DFT results

1. strontium rhodium nitride (Sr₃RhN₃) in P6₃/m, neutral strontium self-interstitial, supercell of 28 atoms: r2SCAN meta-GGA D(E) averaged from about 0.4 eV below to about 0.4 eV above EF 0.554 states/eV per atom
2. Pd-Ni-Au-In compound PdNiAuIn₂ in P3m1: r2SCAN meta-GGA D(E) averaged from about 0.4 eV below to about 0.4 eV above EF 0.439 states/eV per atom
3. Rh-Ni-Zn compound Rh₃NiZn₄ in P4/mmm, gallium-on-zinc substitution (14-fold site), 12.5% Ga doping: DFT (PBEsol) D(E) averaged from about 0.4 eV below to about 0.4 eV above EF 0.580 states/eV per atom
4. Co₃Si₃Ge in Cm: DFT-LDA D(E) averaged from about 0.4 eV below to about 0.4 eV above EF 0.766 states/eV per atom
5. nickel cobalt selenide (NiCo₂Se₄) in I4₁/amd, antimony-on-selenium substitution, on 1 of 16 sublattice sites: HSE06 hybrid DFT D(E) averaged from about 0.4 eV below to about 0.4 eV above EF 0.372 states/eV per atom
6. Ca-Rh-Pt compound Ca₂Rh₃Pt in R3̄m, strontium-on-calcium substitution, on 1 of 8 sublattice sites: rev-vdW-DF2 D(E) averaged from about 0.4 eV below to about 0.4 eV above EF 0.867 states/eV per atom
7. Be17Zr2 in R-3m, neutral Be vacancy (12-fold site), 38-atom cell: r2SCAN meta-GGA D(E) averaged from about 0.4 eV below to about 0.4 eV above EF 0.181 states/eV per atom
8. Ca-Zn-Sn compound CaZnSn in F4̄3m, neutral zinc vacancy, supercell of 24 atoms: r2SCAN meta-GGA D(E) averaged from about 0.4 eV below to about 0.4 eV above EF 0.250 states/eV per atom
9. Ti3Sn in Pm-3m, Mn substituting for Ti, 1 in 24: HSE06 hybrid DFT (remark: doubtful: the cells may be in different spin or electronic states, so their differences needn't come from the stated change) D(E) averaged from about 0.4 eV below to about 0.4 eV above EF 0.569 states/eV per atom, spin polarisation in the vicinity of the Fermi level 1.90 %, total spin magnetic moment of the cell 2.252 μB
10. Ba-Mg-Ag-Au compound BaMg₆Ag₃Au in P6̄m2: DFT (PBEsol) D(E) averaged from about 0.4 eV below to about 0.4 eV above EF 0.529 states/eV per atom, mixing enthalpy with respect to P6̄m2 BaMg₆Ag₄ and P6̄m2 BaMg₆Au₄ -14.67 meV/atom
11. terbium cobalt iodide (Tb₂Co₂I) in P6₃/mmc: r2SCAN meta-GGA D(E) averaged from about 0.4 eV below to about 0.4 eV above EF 1.532 states/eV per atom, spin polarisation in the vicinity of the Fermi level -67.76 %, largest local spin magnetic moment μ_spin 5.796 μB
12. ordered ZrTa₀.₂₅Nb₀.₇₅N₂ in Amm2: r2SCAN meta-GGA D(E) averaged from about 0.4 eV below to about 0.4 eV above EF 0.389 states/eV per atom
13. Ti-Mo compound Ti₂Mo₃ in R3̄m, niobium-on-molybdenum substitution (8-fold site), on 1 of 21 sublattice sites: HSE06 hybrid DFT D(E) averaged from about 0.4 eV below to about 0.4 eV above EF 0.829 states/eV per atom
14. Ba-Ag-Sn compound Ba₅Ag₂Sn in Fmmm, neutral barium vacancy (site 1 of 3), supercell of 32 atoms: HSE06 hybrid DFT D(E) averaged from about 0.4 eV below to about 0.4 eV above EF 0.736 states/eV per atom
15. Pd-Au-In compound Pd₂Au₄In₃ in C2/c: MS-B86bl D(E) averaged from about 0.4 eV below to about 0.4 eV above EF 0.297 states/eV per atom
16. ordered Ta₁.₅Nb₀.₅VC₃ in P4mm, neutral carbon vacancy (next to 1 Nb and 5 Ta), supercell of 48 atoms: DFT (PBEsol) D(E) averaged from about 0.4 eV below to about 0.4 eV above EF 0.454 states/eV per atom
17. Ta-Nb-Ru compound TaNb₂Ru₅ in Pbam, tungsten-on-tantalum substitution, on 1 of 4 sublattice sites: r²SCAN+SOC D(E) averaged from about 0.4 eV below to about 0.4 eV above EF 0.494 states/eV per atom
18. L12 Pt₃Cr, tin-on-chromium substitution, on 1 of 8 sublattice sites: DFT (PBEsol) D(E) averaged from about 0.4 eV below to about 0.4 eV above EF 1.055 states/eV per atom, spin polarisation in the vicinity of the Fermi level 58.34 %, largest local spin magnetic moment μ_spin 2.810 μB
19. Ca-Zn-Al-Sn compound Ca₃ZnAl₃Sn₂ in P31m, neutral zinc self-interstitial, supercell of 27 atoms: DFT (PBEsol) D(E) averaged from about 0.4 eV below to about 0.4 eV above EF 0.351 states/eV per atom
20. Pt₂NbSe₃Te₃ in Cm: rev-vdW-DF2 D(E) averaged from about 0.4 eV below to about 0.4 eV above EF 0.557 states/eV per atom
21. titanium hafnium tantalum selenide (TiHf₂TaSe₈) in C2/m: TM D(E) averaged from about 0.4 eV below to about 0.4 eV above EF 0.358 states/eV per atom
22. AuSn3Te4 in R3m, neutral C interstitial, 32-atom cell: HSEsol D(E) averaged from about 0.4 eV below to about 0.4 eV above EF 0.338 states/eV per atom
23. Ta-Ti-Mo compound TaTi₂Mo₅ in P4₂/mmc: DFT (PBEsol) D(E) averaged from about 0.4 eV below to about 0.4 eV above EF 0.983 states/eV per atom, shear modulus (VRH average) 60.45 GPa, Young's modulus (Voigt–Reuss–Hill average) 166.4 GPa, elastic constant C11 347.6 GPa, elastic constant C12 165.5 GPa, elastic constant C13 163.0 GPa
24. CsCl-type AlIr, tungsten-on-iridium substitution, on 1 of 16 sublattice sites: HSE12 (remark: doubtful: a missing or small moment may come from starting with too little spin, or none) D(E) averaged from about 0.4 eV below to about 0.4 eV above EF 0.137 states/eV per atom
25. La2Ag4ZnGa3 in P-4m2, neutral Ga vacancy (4-fold site), 30-atom cell: r2SCAN meta-GGA D(E) averaged from about 0.4 eV below to about 0.4 eV above EF 0.620 states/eV per atom
26. Zr-Au-In compound ZrAuIn in P6₃/mmc: DFT (PBEsol) D(E) averaged from about 0.4 eV below to about 0.4 eV above EF 0.420 states/eV per atom
27. Hf-Mo-Fe compound HfMoFe₄ in F4̄3m: HISS D(E) averaged from about 0.4 eV below to about 0.4 eV above EF 0.300 states/eV per atom, spin polarisation in the vicinity of the Fermi level 48.97 %, largest local spin magnetic moment μ_spin 2.958 μB
28. L10 NiFe in P4/mmm, Co substituting for Fe, 1 in 16: DFT (PBEsol) D(E) averaged from about 0.4 eV below to about 0.4 eV above EF 0.828 states/eV per atom, spin polarisation in the vicinity of the Fermi level -25.59 %, total spin magnetic moment of the cell 50.13 μB, largest local spin magnetic moment μ_spin 2.594 μB
29. Co-Pd compound Co₃Pd₅ in P4/mmm, iridium-on-cobalt substitution (site 2 of 2), 16.7% Ir doping: DFT (PBEsol) D(E) averaged from about 0.4 eV below to about 0.4 eV above EF 1.204 states/eV per atom, spin polarisation in the vicinity of the Fermi level -50.59 %, total spin magnetic moment of the cell 13.45 μB, largest local spin magnetic moment μ_spin 1.991 μB
30. NbV4In in F-43m: rVV10 D(E) averaged from about 0.4 eV below to about 0.4 eV above EF 1.255 states/eV per atom
31. AuCu3 in Pmmm, neutral Au vacancy, 32-atom cell: HSE06 hybrid DFT D(E) averaged from about 0.4 eV below to about 0.4 eV above EF 0.237 states/eV per atom
32. Sc2AgGa2 in P4/mbm, neutral Ga vacancy, 30-atom cell: MS0 D(E) averaged from about 0.4 eV below to about 0.4 eV above EF 0.613 states/eV per atom